Computed values

formula & case & functional & remark & result \\
\hline
e + CrO$_{2}$Cl → O + CrOCl+ + 2e (dissociative ionization, gas phase) & - & PBE0-D3(BJ)//ωB97X-D3(BJ) & not checked against measurements; the double hybrid and the other functionals disagree; a ground state's spin is unsure & thermochemical threshold at 0 K 13.48 eV \\
gaseous MnH(CO)2 & name: dicarbonylhydridomanganese & binary-encounter-Bethe (BEB) theory on Hartree-Fock orbitals with an ωB97M-V threshold & not checked against measurements; Hartree-Fock's electronic state may differ from DFT's; a ground state's spin is unsure & Maxwell-averaged electron ionisation rate coefficient ⟨σv⟩ at T$_{e}$ = 2 eV 4.6e-16 m³/s; Maxwell-averaged electron ionisation rate coefficient ⟨σv⟩ at T$_{e}$ = 3 eV 2.5e-15 m³/s; Maxwell-averaged electron ionisation rate coefficient ⟨σv⟩ at T$_{e}$ = 5 eV 1.2e-14 m³/s; Maxwell-averaged electron ionisation rate coefficient ⟨σv⟩ at T$_{e}$ = 10 eV 5.8e-14 m³/s \\